Ti3CuZn2 (P4/mmm, #123) by HSE06 hybrid DFT => enthalpy of formation -0.17 eV atom⁻¹
LaZnSi (P63/mmc, #194) by PET-OMat-S (machine-learned potential) => enthalpy of formation -0.65 eV atom⁻¹
CsCaSbCl6 (P312, #149) by PET-OMat-S (machine-learned potential) => enthalpy of formation -1.86 eV atom⁻¹
Cs3BO3 (P63/m) by DFT-LDA => enthalpy of formation -2.06 eV atom⁻¹